{"compound": "tetragonal Hg4ZnSe2Te3", "space_group": "I-4m2", "system": "biaxially strained by +0.5% in the (001) plane", "method": "r²SCAN", "strain-induced change in total energy [meV/atom]": 0.202, "avg. in-plane stress (+ = tension) [GPa]": 0.211}
{"compound": "tetragonal GaPt4Sc5", "space_group": "P4/mmm", "method": "PET-OMat-S (machine-learned potential)", "atomic volume [Å³ per atom]": 18.3}
{"compound": "monoclinic Ga4BAs3Sb2", "space_group": "Cm", "method": "MACE-MPA-0 (machine-learned potential)", "softest optical mode frequency at q = 0 (negative if unstable) [cm⁻¹]": 58.32}
{"compound": "TaMo2", "space_group": "Fd-3m", "method": "GGA-PBEsol", "softest optical mode frequency at q = 0 (negative if unstable) [cm⁻¹]": 109.5}